According to DFT (PBE), a neutral Li-on-Sn antisite defect in rhombohedral lithium tin trichloride (R3c) (30-atom host supercell) has a mean outward NN displacement Δr around the defect of 0.212 angstrom and a largest displacement of a host atom of 0.879 angstrom.

At the HSE06@PBE level, gallium arsenide(110) surface (d_slab = 10.2 Å) shows a computed band-gap energy of 1.40 eV. Measurements on bulk GaAs (cubic, F-43m) find a band gap of 1.42 eV (direct).